formula; symmetry; system; functional; computed Eg^dir [eV]; experiment
hexagonal Mg2Pd3O8; P63mc; -; GGA-PBEsol; 0.809; -
monoclinic silicon; C2/m; -; GW (G0W0@PBE); 1.002; Si (Fd-3m): smallest direct gap 3.5 eV (approximate value)
rhombohedral barium titanate; -; -1.6% biaxial strain in the (10-10) plane; HSE; 4.113; unstrained BaTiO3 (P4mm): smallest direct gap 3.05 eV (298 K, optical absorption)
monoclinic ordered Sc0.5Al0.5N; Cm; +3% uniaxial strain along [001]; r2SCAN0; 5.484; -